First-principles data

Crystal & Method & Valence offset (film less substrate) [eV] & Conduction offset (film less substrate) [eV] \\
\hline
rhombohedral CaSnF$_{6}$(01$\bar{1}$2)/monoclinic MnPS$_{3}$(001) stack & r2SCAN+rVV10 with HSE06 band edges & -4.62 & 0.366 \\
cubic NaBr(100)/trigonal CaMg$_{2}$N$_{2}$(0001) stack & r2SCAN+rVV10 with HSE06 band edges & -3.29 & -1.25 \\
cubic NaCl(100)/tetragonal Bi$_{2}$OS$_{2}$(001) stack & r2SCAN+rVV10 with HSE06 band edges & -2.32 & 3.43 \\
cubic NaBr(100)/tetragonal InGaSb$_{2}$(001) [zincblende (100)] stack & r2SCAN+rVV10 with HSE06 band edges & -3.37 & 1.86 \\
hexagonal MoS$_{2}$(0001)/cubic RbBr(110) stack & r2SCAN+rVV10 with HSE06 band edges & 0.971 & -2.94 \\
monoclinic HfO$_{2}$(11$\bar{1}$)/orthorhombic Ag$_{2}$GeS$_{3}$(100) stack & r2SCAN+rVV10 with HSE06 band edges & -1.93 & 2.11 \\
trigonal SiO$_{2}$(10$\bar{1}$0)/cubic BeSe(110) stack & r2SCAN+rVV10 with HSE06 band edges & -3.04 & 1.49 \\
cubic CaS(100)/tetragonal CuInSe$_{2}$(110) stack & r2SCAN+rVV10 with HSE06 band edges & -1.32 & 1.33 \\